Calculated properties

Nb<sub>2</sub>Se<sub>5</sub> (C2/m, monoclinic) was studied in PBEsol, where its DOS within ~0.4 eV of E<sub>F</sub> equals 0.431 states/eV per atom.
HfTi<sub>2</sub>PdNi<sub>3</sub>P<sub>4</sub> (Pm, monoclinic) was studied in MS-B86bl, where its DOS within ~0.4 eV of E<sub>F</sub> equals 0.343 states/eV per atom.
Within LDA, Ge4Si5C3 (P3m1) (+1.6% biaxial strain in the (0001) plane) is found to have a DOS within ~0.4 eV of E<sub>F</sub> of 0.116 states/eV per atom.
Ga<sub>3</sub>B<sub>2</sub>SbN<sub>3</sub>As<sub>3</sub> (P31m, trigonal) (under an applied pressure of 3 GPa) was studied in LDA, where its DOS within ~0.4 eV of E<sub>F</sub> equals 0.208 states/eV per atom.
Within GFN1-xTB (tight binding), ordered Sn<sub>0.125</sub>Si<sub>0.875</sub> (R-3m, rhombohedral) (constrained to the GeSi<sub>7</sub> lattice) is found to have a DOS within ~0.4 eV of E<sub>F</sub> of 0.243 states/eV per atom.
Pd3Ni3Ag2AuSn6 (R3) (+2% biaxial strain in the (10-10) plane, other dimensions held) was studied in PBEsol, where its DOS within ~0.4 eV of E<sub>F</sub> equals 0.376 states/eV per atom, its strain energy per atom equals 11.78 meV per atom and its ⟨σ<sub>∥</sub>⟩ (tension positive) equals 5.002 GPa.
Within r2SCAN, Cu<sub>3</sub>AgPb<sub>2</sub>Te<sub>6</sub> (P1, triclinic) (+1.5% [001] uniaxial strain) is found to have a DOS within ~0.4 eV of E<sub>F</sub> of 0.508 states/eV per atom, a strain energy per atom of 0.899 meV per atom and a longitudinal stress in uniaxial tension (+) or compression (−) of 0.579 GPa.
Within PBEsol, Ag<sub>8</sub>Bi<sub>2</sub>Sb (C2/m, monoclinic) is found to have a DOS within ~0.4 eV of E<sub>F</sub> of 0.291 states/eV per atom.
Ca2SiTe4 (Imma) (Imma order with 46% unlike pairs) was studied in r2SCAN, where its DOS within ~0.4 eV of E<sub>F</sub> equals 0.371 states/eV per atom.
Within OFR2, In<sub>2</sub>CuMnS<sub>4</sub> (Fmm2, orthorhombic) is found to have a DOS within ~0.4 eV of E<sub>F</sub> of 0.321 states/eV per atom, a spin polarization ratio near the Fermi energy of -58.36 % and a maximum atom-resolved spin moment of 3.908 μ_B.
Within SOGGA11, HfMn<sub>2</sub>Al<sub>5</sub> (I4/mmm, tetragonal) is found to have a DOS within ~0.4 eV of E<sub>F</sub> of 0.450 states/eV per atom and a maximum atom-resolved spin moment of 2.078 μ_B.
Within LDA, TaNbSi<sub>2</sub>P<sub>2</sub> (Pm, monoclinic) is found to have a DOS within ~0.4 eV of E<sub>F</sub> of 0.442 states/eV per atom.
PtPd<sub>2</sub>Ni<sub>4</sub> (R3m, rhombohedral) (ferromagnetic order) was studied in r2SCAN, where its DOS within ~0.4 eV of E<sub>F</sub> equals 0.860 states/eV per atom, its spin polarization ratio near the Fermi energy equals -63.05 % and its maximum atom-resolved spin moment equals 0.976 μ_B.
Sb<sub>7</sub>GaP<sub>2</sub>As<sub>6</sub> (Pmm2, orthorhombic) was studied in r2SCAN, where its DOS within ~0.4 eV of E<sub>F</sub> equals 0.363 states/eV per atom.
Cr<sub>2</sub>Pd<sub>3</sub>Pt<sub>3</sub> (Fmmm, orthorhombic) (opposite spins on successive (100) layers) was studied in PBEsol, where its DOS within ~0.4 eV of E<sub>F</sub> equals 1.305 states/eV per atom and its maximum atom-resolved spin moment equals 2.720 μ_B.
Ta2CrGe3C6 (P3m1) was studied in r2SCAN, where its DOS within ~0.4 eV of E<sub>F</sub> equals 0.262 states/eV per atom, its spin polarization ratio near the Fermi energy equals 2.74 %, its arithmetic mean of the Voigt and Reuss shear moduli equals 93.82 GPa, its Young's modulus E in the Hill approximation equals 240.0 GPa, its C<sub>11</sub> equals 354.5 GPa and its C<sub>12</sub> equals 105.0 GPa.
FeGa5 (I4/mcm) was studied in r2SCAN, where its DOS within ~0.4 eV of E<sub>F</sub> equals 0.391 states/eV per atom, its spin polarization ratio near the Fermi energy equals -36.90 %, its arithmetic mean of the Voigt and Reuss shear moduli equals 44.33 GPa, its Young's modulus E in the Hill approximation equals 112.9 GPa, its C<sub>11</sub> equals 147.9 GPa and its C<sub>12</sub> equals 40.78 GPa.
Within PBEsol, Ba3Ni2O6 (I4/mmm) is found to have a DOS within ~0.4 eV of E<sub>F</sub> of 0.630 states/eV per atom, a spin polarization ratio near the Fermi energy of -0.85 % and a maximum atom-resolved spin moment of 0.553 μ_B.
W<sub>5</sub>MoN<sub>6</sub> (P3m1, trigonal) ((0001)-plane biaxial strain: +2%, cell clamped out of plane) was studied in BEEF-vdW, where its DOS within ~0.4 eV of E<sub>F</sub> equals 0.740 states/eV per atom, its strain energy per atom equals 15.88 meV per atom and its ⟨σ<sub>∥</sub>⟩ (tension positive) equals 10.32 GPa.
Within LDA, PdSn<sub>3</sub> (Cmce, orthorhombic) is found to have a DOS within ~0.4 eV of E<sub>F</sub> of 0.379 states/eV per atom.
PbTaO<sub>3</sub> (Pm-3m, cubic) was studied in HSE06, where its DOS within ~0.4 eV of E<sub>F</sub> equals 0.354 states/eV per atom.
Within PBEsol, Pt7Ni4 (P-1) (+1% biaxial strain in the (010) plane) is found to have a DOS within ~0.4 eV of E<sub>F</sub> of 1.492 states/eV per atom, a spin polarization ratio near the Fermi energy of -33.77 %, a maximum atom-resolved spin moment of 0.747 μ_B, a strain energy per atom of 2.841 meV per atom and a ⟨σ<sub>∥</sub>⟩ (tension positive) of 3.502 GPa.
Within PBEsol, Sr<sub>4</sub>In<sub>2</sub>Hg<sub>6</sub>Sn<sub>3</sub>Ge<sub>5</sub> (Fmm2, orthorhombic) is found to have a DOS within ~0.4 eV of E<sub>F</sub> of 0.298 states/eV per atom.
Ta2NbWSe8 (Pmm2) (+3% biaxial strain in the (010) plane) was studied in r2SCAN+rVV10, where its DOS within ~0.4 eV of E<sub>F</sub> equals 0.547 states/eV per atom, its strain energy per atom equals 25.35 meV per atom and its ⟨σ<sub>∥</sub>⟩ (tension positive) equals 5.950 GPa.